DFT results

| Crystal | Case | Method | Remark | ¹⁷O NMR quadrupolar coupling parameter C_Q [MHz] |
|---|---|---|---|---|
| amorphous InGaZnO4 | O atom (bonded to 2 In and 1 Ga; 3.85 Å from the defect) at an O vacancy (charge 0; the missing O was bonded to 2 In, 1 Ga and 1 Zn; nearest metals In at 1.8 Å, Zn at 1.9 Å, Ga at 2.2 Å, In at 2.7 Å and Zn at 3.2 Å) | HSE06 on r2SCAN geometries | such values missed their lab check; a learned potential made the glass | 5.76 |